{"compound": "reaction Co(Me-amd)2* → Co(Me-amd)* + Me-amd* on Si-terminated CoSi2(111) precovered with 6.1 Co per nm²", "system": "1.49 nm² cell, Me-amd: N,N'-dimethylacetamidinate", "method": "rev-vdW-DF2", "remark": "the barrier may be too high, as the path starts above the reactants' lowest state; DFT didn't follow the whole path", "Co-N separation at the saddle point for the dissociating bond [Å]": 1.97, "imaginary frequency of the transition state (magnitude, rigid slab) [1/cm]": 275, "q_Bader(ads) at the TS [e]": -0.66, "ΔZPE‡ (forward) [eV]": -0.09}